Relaxed structures from a DFT study of interstitial Zn near the interface of amorphous Al2O3 on amorphous InGaZn4O7

They can include metastable forms and reference structures, such as a clean host or a free molecule. Learned potentials proposed many of the starting structures, and made any amorphous part.

A periodic cell (Al52Ga11In11O155Zn44), relaxed in r2SCAN:
273
Lattice="11 0 0 0 11 0 0 0 25.5228" pbc="T T T"
O 2.177 0.325 0
Zn 3.572 4.405 0.046
Al 3.62 1.353 0.051
Zn 0.553 1.336 0.189
O 5.524 3.908 0.171
O 8.558 7.75 0.176
Al 10.682 4.585 0.35
Zn 2.255 6.961 0.362
Zn 10.516 7.908 0.435
Zn 5.087 8.636 0.375
Ga 6.648 0.502 0.51
O 7.004 9.731 0.582
In 7.553 5.814 0.662
O 3.207 8.842 0.788
Zn 8.612 2.311 1.426
O 2.982 5.603 1.445
O 6.003 7.198 1.435
O 3.955 1.862 1.712
O 10.419 1.56 1.822
O 6.872 1.362 2.121
O 7.752 3.989 2.066
O 10.844 4.474 2.141
O 0.861 7.606 2.099
In 7.742 8.45 2.12
In 5.696 3.192 2.268
Zn 4.455 6.516 2.389
Zn 1.342 5.705 2.58
O 8.688 6.6 2.582
Zn 2.36 8.889 2.615
Zn 10.696 10.894 2.766
O 9.535 9.357 2.953
O 1.66 10.672 3.034
Ga 3.047 0.948 3.056
Zn 0.315 2.778 3.165
O 4.844 4.863 3.315
Zn 10.465 7.668 3.526
O 3.781 7.904 3.625
O 6.95 9.591 3.647
In 8.921 4.814 3.653
O 2.141 2.419 3.799
O 4.381 10.969 3.844
Zn 6.286 0.624 3.853
O 5.495 2.506 4.357
Zn 5.277 8.926 4.426
O 1.921 5.465 4.454
Ga 8.643 10.022 4.597
O 10.18 3.365 4.705
In 3.392 3.837 4.661
O 10.276 0.166 4.774
Zn 5.735 5.703 4.824
O 0.906 8.375 4.86
O 9.921 6.312 5.061
Zn 2.591 7.3 5.077
Zn 1.033 10.33 5.109
O 7.674 0.459 5.34
O 7.553 4.989 5.304
O 6.332 7.354 5.53
Zn 4.257 0.422 5.744
In 0.35 4.82 5.76
O 8.89 8.646 5.812
Zn 9.431 1.568 5.923
Ga 8.105 6.87 5.912
O 4.62 4.643 6.081
O 2.392 0.188 6.183
In 6.43 3.177 6.158
O 5.133 9.716 6.199
O 1.797 3.553 6.643
In 10.728 7.964 6.599
O 3.244 7.725 6.84
Zn 6.681 10.784 6.892
O 5.378 1.419 7.016
Zn 1.501 1.615 7.029
O 8.198 2.47 7.159
Zn 5.3 8.093 7.203
O 0.521 6.166 7.435
Zn 2.708 9.571 7.475
O 10.683 1.459 7.597
O 0.717 9.446 7.572
O 8.645 6.877 7.775
Zn 4.622 5.053 7.971
O 6.178 3.952 8.175
Zn 2.301 6.762 8.207
O 6.85 9.689 8.448
Ga 1.933 3.81 8.511
O 5.661 6.694 8.481
Zn 4.213 1.211 8.556
Zn 9.698 2.869 8.559
Zn 7.275 5.517 8.632
Zn 0.011 10.846 8.68
Zn 7.001 2.314 8.792
O 2.523 2.1 8.875
O 3.784 10.337 8.883
Zn 10.206 5.729 8.973
O 3.068 5.106 9.09
In 8.325 8.471 9.245
O 0.325 3.99 9.366
O 8.718 4.5 9.36
O 2.396 7.712 9.824
O 9.489 10.141 9.762
O 5.685 1.38 9.932
Zn 5.731 10.312 9.956
O 8.564 2.041 10.096
Zn 5.316 7.088 10.318
O 10.392 7.169 10.26
O 1.142 10.974 10.281
In 2.897 9.585 10.704
Ga 8.516 0.368 10.835
O 7.41 7.438 10.804
In 2.143 1.663 10.996
Ga 1.092 7.247 11.013
O 4.886 8.873 10.983
Ga 8.376 3.691 11.134
Zn 0.369 4.359 11.349
Zn 3.415 5.068 11.325
Ga 5.386 2.462 11.405
O 6.568 3.884 11.362
Zn 10.797 9.982 11.432
O 3.665 3.136 11.466
O 7.165 10.375 11.529
O 3.504 0.282 11.833
O 9.585 4.934 11.829
O 4.901 6.084 11.865
Zn 9.026 6.998 11.852
O 1.631 5.723 11.983
O 1.258 8.821 11.952
O 0.673 2.627 12.14
Zn 6.298 8.588 12.231
O 9.682 0.38 12.289
O 9.63 8.672 12.75
Zn 6.38 5.359 12.787
O 8.436 2.64 12.898
O 5.615 1.648 13.152
Ga 10.168 2.01 13.18
Zn 8.379 10.018 13.247
Al 4.128 0.51 13.443
O 8.013 6.218 13.605
Zn 0.358 8.515 13.69
Zn 9.659 5.229 13.789
O 2.796 7.524 13.841
Ga 7.103 2.433 14.147
Zn 4.313 3.243 14.113
Al 1.968 6.043 14.059
O 6.611 8.451 14.093
Zn 1.574 2.664 14.155
O 2.702 4.398 14.217
O 0.163 6.593 14.213
O 3.186 1.639 14.305
O 6.188 4.095 14.345
O 4.345 9.976 14.335
O 0.221 1.204 14.4
O 10.5 3.674 14.42
O 7.305 10.81 14.624
Al 3.002 8.849 14.894
O 1.397 9.674 14.879
Al 7.672 7.322 14.969
Al 5.918 9.799 15.203
Al 0.433 10.985 15.569
O 7.836 1.977 15.813
O 9.153 7.756 15.891
O 9.741 10.414 15.941
Al 8.202 0.278 16.045
O 4.322 5.691 15.998
O 1.758 5.966 15.997
Al 0.122 6.728 16.039
Al 10.763 3.772 16.14
Al 5.894 4.821 16.051
O 4.589 3.252 16.161
Al 2.936 4.447 16.155
O 6.798 6.433 16.194
O 1.492 3.238 16.271
O 5.383 0.198 16.55
O 10.102 5.397 16.612
O 3.276 8.361 16.582
O 6.483 8.958 16.68
O 7.381 4.215 17.018
Al 9.777 8.976 16.985
O 0.867 0.551 17.102
Al 4.849 1.8 17.113
O 0.382 8.215 17.055
O 9.854 2.874 17.29
Al 3.53 6.509 17.402
Al 1.617 2 17.556
Al 7.954 2.592 17.575
Al 8.568 5.392 17.568
O 7.775 0.073 17.763
Al 6.435 7.487 17.764
Al 1.984 8.659 17.78
O 3.291 1.534 17.941
O 3.073 4.738 17.94
Al 6.114 10.278 17.962
O 6.167 2.365 18.223
O 5.05 6.559 18.417
O 7.789 6.634 18.566
O 2.441 7.216 18.63
O 9.499 9.453 18.677
O 2.241 10.03 18.826
O 1.103 2.95 18.952
O 5.963 8.841 19.046
Al 10.201 3.095 19.133
O 9.175 4.601 19.123
Al 3.346 0.341 19.247
O 8.775 1.944 19.156
O 5.109 0.154 19.323
Al 8.961 0.175 19.265
Al 2.511 4.198 19.491
Al 5.742 3.119 19.736
O 3.944 3.116 20.116
O 6.458 4.712 20.072
O 1.137 5.311 20.078
Al 5.195 5.953 20.068
Al 10.008 8.522 20.074
Al 8.174 5.65 20.164
O 0.732 8.417 20.174
O 10.689 0.271 20.272
Al 2.024 6.981 20.331
Al 1.197 10.147 20.414
O 9.332 7.016 20.478
O 3.579 5.594 20.64
Al 5.042 8.666 20.556
O 7.766 10.811 20.571
O 2.463 0.418 20.789
Al 6.115 0.36 20.855
O 10.536 3.048 20.971
O 3.315 8.356 20.983
O 5.913 2.081 21.161
O 5.861 7.182 21.18
Al 0.575 4.383 21.435
Al 10.751 1.442 21.684
O 9.533 9.205 21.662
O 5.306 10.001 21.66
Al 4.262 2.638 21.854
O 8.371 5.566 22.039
O 2.189 3.776 22.057
O 1.838 6.651 22.147
Al 9.034 7.311 22.202
Al 8.406 10.491 22.244
O 0.96 10.079 22.372
O 9.242 1.135 22.539
Al 3.29 5.348 22.509
Al 2.357 0.323 22.583
O 3.964 1.157 22.781
O 4.715 4.091 22.822
Al 2.977 8.082 22.752
O 1.078 1.623 22.947
O 6.843 0.329 23.015
O 10.79 4.833 22.977
O 7.634 7.957 23.006
Al 5.976 7.233 23.076
O 4.215 6.84 23.162
Al 8.96 4.591 23.345
O 10.438 7.505 23.294
O 7.556 3.389 23.402
Al 10.62 9.323 23.38
Al 5.075 10.576 23.389
O 3.264 9.854 23.498
Al 7.903 1.671 23.558
Al 0.821 6.367 23.665
Al 1.654 3.273 23.782
O 8.969 9.955 23.914
Al 6.043 4.229 23.998
O 2.287 5.104 24.101
O 5.755 8.875 24.097
O 6.535 5.894 24.208
O 1.941 7.875 24.234
Al 7.701 8.895 24.561
O 3.027 2.745 24.771
Al 2.123 9.576 25.017
O 5.049 0.418 25.092
O 0.398 3.168 25.109
O 9.073 4.738 25.132
O 0.299 9.548 25.1
O 8.019 1.486 25.285
O 0.345 6.152 25.437

A periodic cell (Al104Ga22In22O310Zn89, charge +2), relaxed in HSE06:
547
Lattice="11 11 0 -11 11 0 0 0 25.5228" pbc="T T T"
Zn 3.58 4.393 0.03
O 2.181 11.311 0.002
Al 3.625 12.338 0.049
Al -7.371 12.354 0.012
Zn 3.584 15.386 0.035
O -5.474 14.883 0.146
Zn 0.568 1.348 0.173
O -2.427 7.763 0.167
Zn 0.566 12.346 0.173
O 5.527 14.877 0.163
O -2.433 18.758 0.174
Al -0.302 4.592 0.328
Zn 2.26 6.96 0.337
Al -0.296 15.589 0.322
Zn 2.266 17.963 0.332
Zn -0.47 7.904 0.414
Zn -5.897 8.639 0.354
Zn 5.101 8.632 0.368
Zn -0.469 18.906 0.403
Ga -4.346 11.501 0.486
Ga 6.651 11.498 0.501
In -3.413 5.832 0.65
O -3.988 9.732 0.561
O 7.011 9.729 0.576
In -3.419 16.826 0.648
O -7.788 8.841 0.755
O 3.209 8.829 0.769
O 3.008 5.613 1.421
O -4.976 7.207 1.412
O 6.024 7.196 1.425
Zn -2.377 13.311 1.396
Zn 8.625 13.301 1.407
O 3.007 16.614 1.418
O 3.973 12.848 1.707
O -7.032 12.867 1.674
O -0.56 1.561 1.815
O -0.562 12.567 1.816
O -3.219 3.987 2.048
O -0.125 4.485 2.111
O 0.872 7.604 2.1
In 7.747 8.45 2.111
In -3.246 8.456 2.1
O -4.122 12.367 2.092
O 6.878 12.356 2.11
O -3.228 15 2.05
O -0.117 15.482 2.104
O 0.871 18.607 2.086
In -5.275 14.198 2.239
In 5.736 14.198 2.256
Zn -6.525 6.526 2.363
Zn 4.468 6.527 2.381
Zn 1.37 5.705 2.561
O -2.329 6.595 2.553
Zn -8.627 8.898 2.581
Zn 2.377 8.888 2.599
Zn 1.37 16.709 2.554
O -2.303 17.604 2.576
Zn -0.307 10.907 2.766
Zn 10.686 10.901 2.768
O -1.459 9.358 2.953
O -9.324 10.691 3.02
O 1.682 10.681 3.042
Ga -7.936 11.969 3.021
O -1.473 20.358 2.962
Zn 0.334 2.8 3.148
Ga 3.071 11.96 3.06
Zn 0.337 13.808 3.15
O -6.12 15.872 3.299
O 4.877 15.877 3.297
Zn -0.509 7.688 3.531
Zn -0.524 18.675 3.503
In -2.061 4.826 3.631
O -7.203 7.914 3.605
O 3.798 7.91 3.639
O -4.037 9.585 3.63
In -2.072 15.829 3.644
O 6.957 9.553 3.658
O 2.18 2.443 3.783
O -6.607 11.015 3.834
Zn -4.694 11.635 3.836
O 2.178 13.437 3.809
O 4.397 11.003 3.886
Zn 6.304 11.646 3.86
O -5.454 13.536 4.338
O 1.954 5.463 4.444
Zn -5.704 8.927 4.423
O 5.552 13.544 4.351
O 1.945 16.467 4.443
Zn 5.29 8.935 4.462
In 3.435 3.86 4.61
Ga -2.356 10.003 4.595
Ga 8.642 9.991 4.607
In 3.44 14.868 4.605
O -0.791 3.404 4.68
O -0.79 14.426 4.674
Zn -5.239 5.709 4.828
O -0.725 11.162 4.777
O 10.273 11.153 4.777
Zn -5.233 16.69 4.83
O 0.929 19.403 4.84
O 0.934 8.394 4.884
O -1.041 6.32 5.029
Zn 2.607 7.302 5.091
Zn -9.931 10.363 5.054
Zn 1.061 10.351 5.06
O -1.066 17.341 5.07
Zn 2.612 18.315 5.057
O -3.418 5.009 5.279
O -3.418 16.004 5.303
O -3.333 11.418 5.362
O 7.668 11.413 5.352
O 6.333 7.335 5.598
O -4.65 7.361 5.551
In 0.382 4.831 5.736
Zn -6.771 11.436 5.722
In 0.37 15.851 5.741
O -2.083 8.637 5.806
Zn 4.237 11.408 5.777
Ga -2.873 6.855 5.9
Zn 9.404 12.522 5.936
Ga -2.877 17.87 5.932
O -2.095 19.644 5.857
Zn -1.595 12.511 5.957
O 4.617 4.639 6.075
O 4.623 15.637 6.074
O -5.932 9.713 6.186
O -8.626 11.195 6.213
O 2.363 11.181 6.228
In -4.57 14.175 6.152
In 6.431 14.216 6.173
O 5.104 9.691 6.256
In -0.253 7.952 6.59
In -0.224 18.989 6.558
O 1.773 3.559 6.681
O 1.752 14.584 6.694
O 3.217 18.712 6.843
O 3.233 7.683 6.888
Zn -4.39 10.769 6.892
Zn 6.645 10.79 6.907
Zn 1.478 1.636 7.036
O -5.644 12.426 7.005
O 5.353 12.443 7.028
Zn 1.487 12.657 7.016
O 8.169 13.447 7.142
Zn 5.247 8.011 7.21
Zn -5.715 8.095 7.207
O -2.809 13.475 7.151
O 0.546 6.155 7.424
O 0.499 17.186 7.435
Zn -8.265 9.573 7.467
Zn 2.722 9.562 7.481
O -0.334 1.427 7.617
O -0.319 12.441 7.614
O 0.746 20.392 7.634
O -2.291 6.881 7.731
O 0.755 9.32 7.692
O -2.425 17.878 7.82
Zn 4.612 5.06 7.971
Zn 4.644 16.102 7.967
O -4.823 14.963 8.154
O 6.217 15.025 8.187
Zn 2.285 17.792 8.236
Zn 2.263 6.791 8.294
Zn -1.323 2.845 8.539
Ga 1.939 3.818 8.529
O -5.428 6.742 8.532
O -4.254 9.657 8.455
O 6.876 9.803 8.532
Ga 1.918 14.835 8.541
O 5.611 6.695 8.622
Zn -6.782 12.182 8.566
Zn 4.189 12.219 8.566
Zn -1.302 13.866 8.559
Zn -3.745 16.509 8.638
Zn 0.041 10.813 8.66
Zn 0.002 21.805 8.678
Zn -3.721 5.619 8.814
Zn -4.016 13.313 8.779
Zn 6.963 13.35 8.784
Zn -0.794 5.716 8.935
O -7.186 10.304 8.932
O 3.78 10.333 8.924
O -8.464 13.107 8.905
O 2.515 13.129 8.914
Zn -0.789 16.75 8.968
O 3.082 5.097 9.145
In -2.693 8.51 9.101
O 3.075 16.116 9.117
In 8.257 8.47 9.222
O -2.251 4.446 9.341
O 0.348 3.983 9.397
O 0.333 15.024 9.425
O -2.271 15.518 9.368
O -1.525 10.121 9.693
O 9.483 10.083 9.79
O -5.337 12.412 9.928
O 5.662 12.396 9.947
O 2.356 18.724 9.866
O 2.508 7.647 9.976
Zn 5.656 10.323 9.973
Zn -5.307 10.245 10.087
O 8.525 13.012 10.09
O -2.445 13.059 10.075
O -0.512 7.082 10.278
O -9.863 10.972 10.296
O 1.169 10.954 10.28
O -0.598 18.143 10.316
O -3.467 7.095 10.397
Zn -5.481 7.278 10.389
Zn 5.245 7.134 10.455
In -8.148 9.608 10.698
In 2.854 9.607 10.725
Ga 8.515 11.342 10.799
Ga -2.449 11.376 10.81
O 7.372 7.485 10.851
In -8.862 12.683 10.982
In 2.13 12.679 10.996
Ga -2.625 3.667 11.092
Ga 1.111 7.245 11.084
O 4.853 8.908 11.103
Ga -2.584 14.689 11.104
Ga 1.083 18.263 11.063
O -6.232 8.847 11.244
Zn 3.458 16.101 11.222
Zn 0.335 4.372 11.341
O -4.407 14.906 11.345
Zn 3.412 5.058 11.374
Zn -0.242 9.949 11.367
O -3.864 10.45 11.39
Ga 5.374 13.448 11.423
Ga -5.599 13.469 11.394
O 6.569 14.87 11.378
Zn 0.382 15.412 11.402
Zn -0.192 20.979 11.426
O -7.308 14.155 11.523
O 3.682 14.172 11.511
O 7.16 10.431 11.599
Zn -2.019 6.957 11.709
O -1.455 4.908 11.838
O 3.482 11.308 11.836
Zn -1.977 18.01 11.823
O -6.075 6.151 11.941
O -7.54 11.312 11.852
O -1.427 15.957 11.867
O 1.188 8.81 12.033
O 1.245 19.812 12.041
O 0.698 2.642 12.147
O 1.628 5.718 12.073
O 0.706 13.663 12.149
O 1.694 16.775 12.061
O 4.887 6.102 12.177
Zn 6.407 8.704 12.238
O -1.219 11.417 12.155
O 9.692 11.405 12.266
O -1.628 8.671 12.607
Zn -4.559 5.307 12.774
Zn -4.429 16.271 12.758
O -1.448 19.69 12.761
O -2.565 2.633 12.918
O -2.533 13.656 12.89
Zn -6.249 7.867 12.981
Zn -3.272 9.609 13.015
O -5.369 12.652 13.139
Ga -0.82 12.954 13.095
Ga -0.82 2.044 13.174
Zn 8.444 10.157 13.247
O 5.603 12.629 13.183
Al -6.87 11.539 13.435
Al 4.071 11.534 13.451
O -3.034 6.247 13.608
O -2.968 17.283 13.64
Zn -0.027 8.621 13.665
Zn 0.204 19.564 13.734
Zn -1.414 5.239 13.783
Zn -1.301 16.308 13.827
O 2.825 7.472 13.926
O 3.032 18.556 13.908
Al 1.787 6.016 14.001
Zn 1.591 2.641 14.15
Zn 4.62 6.821 14.084
O 6.168 8.186 14.14
O -4.64 8.341 14.131
Ga -3.872 13.412 14.118
Ga 7.092 13.451 14.146
Zn 4.296 14.24 14.087
Zn -6.673 14.256 14.113
Al 2.054 17.08 14.052
O 2.719 4.44 14.191
O 0.068 6.693 14.153
Zn 1.532 13.735 14.154
O 2.749 15.445 14.248
O 3.131 12.674 14.283
O -4.794 15.079 14.347
O 6.18 15.085 14.345
O 0.279 17.67 14.294
O 0.213 1.209 14.387
O -0.466 3.727 14.386
O -6.735 9.998 14.355
O 4.175 9.996 14.374
O 0.15 12.284 14.44
O -7.769 12.664 14.35
O -0.418 14.78 14.418
O -3.775 10.673 14.609
O 7.237 10.512 14.673
O 1.189 9.653 14.823
Al 2.787 8.924 14.912
O 1.313 20.669 14.889
Al -3.406 7.326 14.979
Al -8.084 8.938 14.987
Al -3.436 18.334 15.009
Al 5.727 9.747 15.275
Al -5.177 9.782 15.269
Al -10.621 11.013 15.584
Al 0.347 11.032 15.563
O -1.88 7.819 15.824
O 7.773 12.848 15.78
O -3.194 12.914 15.777
O 4.304 5.788 15.85
O 1.591 5.905 15.888
O -2.032 18.861 15.911
Al -0.007 6.767 15.985
O -1.298 10.437 15.972
O 9.711 10.428 15.951
Al -2.877 11.206 15.997
O 4.387 16.693 16.024
O 1.912 17.026 16.033
Al -0.232 3.833 16.111
Al 2.851 4.503 16.087
Al 8.095 11.15 16.056
Al -0.207 14.782 16.133
Al -5.079 15.749 16.082
Al 5.909 15.78 16.059
Al 0.289 17.696 16.114
O 1.492 3.24 16.226
O 4.597 14.228 16.158
O -6.375 14.327 16.197
Al 3.007 15.425 16.167
O -4.279 17.381 16.189
O -4.108 6.373 16.267
O 1.52 14.269 16.279
O -1.007 5.425 16.545
O -7.773 8.423 16.626
O 3.143 8.355 16.552
O -5.644 11.191 16.563
O 5.352 11.156 16.557
O -0.825 16.439 16.633
O -4.574 8.926 16.711
O 6.293 8.867 16.699
O -3.635 4.135 16.97
Al -1.263 8.993 16.985
O -3.551 15.19 16.987
Al -1.254 19.97 16.985
O 0.32 8.19 17.064
O -10.117 11.555 17.091
O 0.905 11.559 17.059
Al -6.146 12.816 17.116
Al 4.861 12.777 17.125
O 0.355 19.208 17.06
O -1.138 2.888 17.22
O -1.146 13.914 17.267
Al 3.554 6.552 17.41
Al 3.515 17.491 17.409
Al 1.621 2.01 17.52
Al -2.539 5.401 17.514
Al 1.643 13.002 17.541
Al -3.021 13.547 17.539
Al 7.979 13.553 17.528
Al -2.35 16.326 17.603
O -3.251 11.05 17.741
O 3.058 4.811 17.842
Al 6.451 7.43 17.787
Al -4.582 7.495 17.828
Al 1.898 8.641 17.829
O 7.726 10.942 17.769
O -7.708 12.549 17.922
O 3.305 12.519 17.944
O 3.109 15.718 17.947
Al 1.947 19.659 17.851
Al 6.066 10.21 17.996
Al -4.902 10.283 17.994
O 6.183 13.319 18.221
O -4.814 13.375 18.201
O 5.067 6.485 18.387
O -5.978 6.585 18.443
O -3.18 17.58 18.536
O -3.236 6.622 18.6
O 2.465 7.219 18.632
O 2.411 18.185 18.625
O -1.527 9.437 18.677
O -1.48 20.439 18.679
O -8.765 10.049 18.842
O 2.217 10.036 18.815
O 1.113 2.998 18.882
O 1.113 13.937 18.934
Al -0.799 3.092 19.072
O -1.866 4.57 19.058
O 5.974 8.772 19.077
O -5.027 8.852 19.078
O -2.195 12.914 19.101
O 8.813 12.884 19.056
Al -0.773 14.065 19.13
Al 3.335 11.326 19.25
Al -7.66 11.362 19.245
O -1.786 15.579 19.156
O 5.092 11.097 19.332
Al 8.958 11.131 19.256
O -5.899 11.173 19.323
Al -2.05 11.153 19.255
Al 2.524 4.232 19.419
Al 2.53 15.185 19.498
Al -5.246 14.115 19.724
Al 5.746 14.099 19.724
O -4.548 4.694 20.05
O 1.163 5.308 20.056
Al -2.808 5.622 20.149
Al -5.8 5.939 20.078
Al 5.214 5.935 20.076
O 0.739 8.412 20.119
Al -0.991 8.498 20.06
O 3.953 14.1 20.11
O -7.05 14.157 20.054
O -4.521 15.704 20.06
O 1.152 16.286 20.076
O 0.748 19.419 20.149
Al -0.977 19.518 20.081
Al -2.807 16.634 20.172
Al 2.049 6.972 20.335
O -0.321 11.253 20.259
O 10.682 11.257 20.264
Al 2.04 17.953 20.338
Al 1.183 10.144 20.413
Al -9.806 10.157 20.424
O -1.639 6.981 20.463
O -1.685 18.026 20.469
O 3.585 5.607 20.611
Al 5.052 8.647 20.584
Al -5.954 8.65 20.573
O -3.245 10.822 20.557
O 7.767 10.805 20.566
O 3.583 16.576 20.639
O -8.55 11.448 20.779
O 2.453 11.408 20.781
O -0.445 3.033 20.905
Al 6.117 11.344 20.871
Al -4.893 11.369 20.879
O -7.679 8.332 20.972
O 3.32 8.349 20.978
O -0.44 14.016 20.959
O -5.123 13.091 21.146
O 5.915 13.066 21.145
O -5.136 7.167 21.186
O 5.868 7.158 21.187
Al 0.607 4.352 21.399
Al 0.589 15.356 21.43
O -1.479 9.183 21.634
Al -0.25 1.439 21.658
O -5.708 10.001 21.651
O 5.315 9.984 21.669
Al -0.236 12.415 21.679
O -1.46 20.203 21.658
Al 4.269 13.631 21.85
Al -6.791 13.667 21.824
O 2.231 3.753 22.03
O -2.614 5.541 22.017
O 2.204 14.756 22.049
O -2.614 16.561 22.032
O 1.85 6.642 22.129
O 1.848 17.635 22.136
Al -1.962 7.29 22.183
Al -2.586 10.489 22.218
Al 8.417 10.494 22.236
Al -1.965 18.307 22.198
O 0.951 10.071 22.346
O -10.038 10.09 22.355
Al 3.302 5.35 22.498
O -1.752 12.125 22.522
O 9.243 12.14 22.52
Al 3.298 16.333 22.51
Al -8.646 11.338 22.573
Al 2.362 11.313 22.572
Al -8.009 8.069 22.74
Al 2.986 8.078 22.745
O 3.97 12.143 22.763
O -7.047 12.173 22.761
O -6.276 15.103 22.797
O 4.726 15.077 22.821
O 1.067 1.637 22.92
O -0.184 4.797 22.941
O 1.087 12.606 22.939
O -3.354 7.921 23.008
O 7.64 7.946 23.009
O -4.159 11.337 22.97
O 6.847 11.329 22.994
O -0.203 15.823 22.957
Al -5.014 7.215 23.079
Al 5.986 7.223 23.085
O -6.777 6.827 23.157
O 4.223 6.839 23.153
Al -2.024 4.58 23.331
O -0.552 7.488 23.26
Al -2.029 15.588 23.339
O -0.553 18.501 23.271
Al -0.378 9.304 23.36
Al -5.93 10.572 23.375
Al 5.077 10.571 23.388
O -3.43 14.387 23.389
O 7.571 14.383 23.4
Al -0.372 20.319 23.363
O -7.732 9.855 23.473
O 3.261 9.852 23.485
Al -3.092 12.666 23.535
Al 7.908 12.665 23.548
Al 0.832 6.355 23.639
Al 0.828 17.359 23.642
Al 1.648 3.28 23.761
Al 1.665 14.262 23.771
O -2.031 9.944 23.88
O 8.974 9.954 23.899
Al -4.949 15.221 23.982
Al 6.055 15.216 24.002
O 2.29 5.1 24.072
O -5.232 8.873 24.073
O 5.763 8.871 24.091
O 2.295 16.09 24.087
O -4.46 5.879 24.216
O 1.945 7.872 24.208
O -4.457 16.882 24.21
O 1.947 18.875 24.203
Al -3.291 8.886 24.542
Al 7.709 8.895 24.555
O -7.986 13.746 24.753
O 3.021 13.726 24.773
Al -8.87 9.577 24.987
Al 2.124 9.571 25.001
O 0.4 3.173 25.09
O -1.908 4.754 25.109
O 0.304 9.537 25.07
O -5.942 11.418 25.065
O 5.054 11.409 25.084
O 0.399 14.167 25.08
O -1.912 15.746 25.12
O 0.31 20.543 25.073
O -2.977 12.477 25.257
O 8.018 12.474 25.27
O 0.361 6.156 25.411
O 0.36 17.156 25.41
O -8.815 11.325 25.489
